Simulation summary

crystal	symmetry	system	theory	Cauchy shear stress at 1.4% shear strain [GPa]	Cauchy shear stress at 3.5% shear strain [GPa]	Cauchy shear stress at 7% shear strain [GPa]	Cauchy shear stress at 10.5% shear strain [GPa]	Cauchy shear stress at 14% shear strain [GPa]	Cauchy shear stress at 17.5% shear strain [GPa]
indium phosphide	F-43m	under (110)[001] shear, all other stress components relaxed	RPBE	0.56	1.40	2.80	4.17	5.53	6.82
Si	Fd-3m	ordered alloy with Sn on 1 of 16 Si sites, neutral Si15Sn cell of symmetry F-43m, in shear on (111) along [11-2], other stresses relaxed	r2SCAN	0.78	1.88	3.55	4.90	5.98	6.73